With DFT-PBEsol, we obtain for trigonal InGaNAs (11-20) (P3m1) (3.8 Å slab) an electron affinity of 3.61 eV.
With DFT-PBE, we obtain for an atomically thin sheet of chromium(III) chloride an electron affinity of 4.64 eV.
Calculations on an atomically thin sheet of rhombohedral ordered InTe0.5Se0.5 (R3m) (layer count 3) with r²SCAN+D3(BJ) (remark: doubtful) yield an electron affinity of 4.17 eV.
With DFT-r2SCAN, we obtain for hexagonal BaAgAs (11-20) (P6_3/mmc) (4.6 Å slab) an electron affinity of 2.44 eV.